Computed values

Compound  Space group  System  Theory  Remark  Result
gas-phase dissociative electron attachment e⁻ + SbH(iPr)2 → SbH(iPr)⁻ + iPr  -  -  CCSD(T)//ωB97X-D3(BJ)  not checked against measurements  thermochemical threshold at 0 K 0.99 eV
alpha-cristobalite SiO$_{2}$ (101) surface carrying 4.9 × 10¹⁴ single silanols/cm²  -  band of the Si-O stretch of OH bonded to Hf and Si (mixed with the torsion of OH bonded to Si; 2 modes per cell) at the reacting site before the step Hf-O-H* + ZnEt2 → Hf-O-ZnEt* + C2H6 (earlier: HfCl4 binds at O-H and loses Cl as HCl, then H2O replaces the grafted group's Cl with OH, releasing HCl (three times)), cell covering 1.6 square nanometres  r2SCAN+rVV10  -  mean internuclear distance r of the bonds taking part in the stretch 1.668 Å; bond-projected interatomic force constant in Cartesian coordinates 19.9 eV/Å²; contribution of the assigned motion to the band 47 %
TaB2  P6/mmm  Li migration by the interstitial mechanism  RPBE on r2SCAN geometries  not checked against measurements  barrier to migration parallel to the (001) plane 1.32 eV; migration energy for three-dimensional diffusion 1.97 eV; dissolution energy of Li at the rate-limiting saddle point (reference: bulk lithium) 7.02 eV; ΔE (true interstitial − most stable form, on a host atom's site) 0.91 eV; migration barrier for purely interstitial diffusion, without occupying a host lattice site 0.40 eV
amorphous InGaZnO$_{4}$ with 6.9 OH/nm²  -  band of the torsion of CH3 bonded to C (mixed with the skeletal bend at N bonded to two C and Si; one mode per cell) at the reacting site before the step O-H* + O-SiH2(NEt2)* → (O)2SiH2* + HNEt2 (earlier: SiH2(NEt2)2 binds at O-H and loses NEt2 as HNEt2), cell covering 1.2 square nanometres  rev-vdW-DF2  such values missed their lab check in r2SCAN+rVV10; one small patch, and a learned potential made the glass  vibrational frequency in the harmonic approximation 324 1/cm
a-GaZnO (Ga:Zn = 1:1)  -  Ga atom (with a share of the trapped electrons; neighbours O at 1.86, 1.92 and 1.96 Å; nearest metal Zn at 2.44 Å; 3.38 Å from the defect) at interstitial H (charge -1; as a hydroxyl; nearest metals Zn at 2.2 Å, Zn at 2.3 Å, Ga at 2.4 Å, Ga at 2.5 Å and Zn at 2.6 Å)  r²SCAN  not checked against measurements; a learned potential made the glass; metals trap two of the electrons; includes a lasting rearrangement of the glass; without the cell's charged background, about 0.2 eV higher per unit of positive charge; with the core hole its sign may differ  initial-state ΔBE(Ga 1s) vs. the Ga mean in the defect-free film -0.09 eV; Ga 1s binding energy shift without final-state effects, relative to the same atom in the absence of the defect 0.07 eV
amorphous In-Ga-Zn oxide (In:Ga:Zn = 1:1:2)  -  In atom (neighbours O at 2.07, 2.15, 2.18, 2.22, 2.23 and 2.33 Å; nearest metal Zn at 2.99 Å; 4.77 Å from the defect) at an O vacancy holding one H (charge 0; as H on metal; the missing O was bonded to 2 In and 2 Zn; nearest metals In at 2.0 Å, Zn at 2.1 Å, In at 2.2 Å, Zn at 2.2 Å and Zn at 3.5 Å)  r²SCAN  not checked against measurements; a learned potential made the glass; this method's Ga and In couplings were 30 to 70% too small in two measured radicals; the isotropic part lacks core polarization; this form is never the stable one in HSE06  A$_{iso}$(¹¹⁵In) 71.5 MHz; A$_{min}$(¹¹⁵In) (hyperfine principal value of smallest magnitude) 70.9 MHz; middle eigenvalue of the In-115 hyperfine matrix (ordered by magnitude) 71.3 MHz; ¹¹⁵In hyperfine coupling tensor principal component (largest in magnitude) 72.4 MHz
a-InGaO (In:Ga = 1:5)  -  Ga atom (bonded to 4 O; 2.61 Å from the defect) at an O vacancy (charge 0; the missing O was bonded to 1 In and 2 Ga; nearest metals Ga at 1.4 Å, In at 1.7 Å, Ga at 2.6 Å, Ga at 3.5 Å and Ga at 3.5 Å)  HSE06 on r2SCAN geometries  such values missed their lab check; a learned potential made the glass; includes a lasting rearrangement of the glass  NQCC C_Q for Ga-71 -17.7 MHz
vacuum-separated HfO$_{2}$ (100) slab containing 6 cation planes and constructed from the non-centrosymmetric orthorhombic structure (space group Pca2_1)  -  polar axis c, 1×2 cell, bare, doped with 1 La for Hf and 1 F for O per 51 Å² cell, dopants in the middle layers  r2SCAN+rVV10  not checked against measurements  La incorporation energy from hexagonal La$_{2}$O$_{3}$ and HF with monoclinic HfO$_{2}$ and H$_{2}$O formed -0.102 eV per La; absolute change in vacuum-level offset upon doping 0.11 eV
beta-Si$_{3}$N$_{4}$  -  Si$_{\mathrm{N}}$-Al$_{\mathrm{Si}}$ pair, 3-fold Si-coordinated N site, mean distance 1.74 Å, total magnetic moment 0 μB for q = 0 and 1 μB for q = -1, metastable configuration for q = 0  DD-r2SCAN + one-dimensional multiphonon theory with HSE06 coupling  a lower electronic state was found; one charge is never the lowest (negative U); the pair isn't bound at some charges; such values missed their lab check badly, and real capture can be far faster  direct multiphonon electron capture cross-section at room temperature, charge state 0 1.6e-23 cm²
amorphous In-Ga-Zn oxide (In:Ga:Zn = 3:1:2)  -  O atom (bonded to 1 In and 3 Zn; 3.94 Å from the defect) at an O vacancy (charge +2; the missing O was bonded to 2 In, 1 Ga and 1 Zn; nearest metals In at 2.0 Å, Ga at 2.1 Å, In at 2.6 Å, Zn at 2.8 Å and Zn at 3.2 Å)  HSE06 on r2SCAN geometries  such values missed their lab check; a learned potential made the glass; includes a lasting rearrangement of the glass; the sign means little, as η is near 1  nuclear quadrupole coupling constant C_Q of ¹⁷O 2.95 MHz
bare Ni(111)  -  ordered monolayer of the carboxylic acid C9H18O2 (R-COOH → RCOO* + ½ H2, R = octyl), 5.5 molecules per nm², 2 per cell  r2SCAN+rVV10 on rev-vdW-DF2 geometries  this kind of calculation missed its lab check; such changes were mostly too negative  ΔΦ -1.40 eV
tetragonal WSi$_{2}$  #139  Fe$_{\mathrm{W}}$  r²SCAN  not checked against measurements; may not be converged with the cell's size  heat of solution of iron (references: bulk Fe and bulk W) 1.29 eV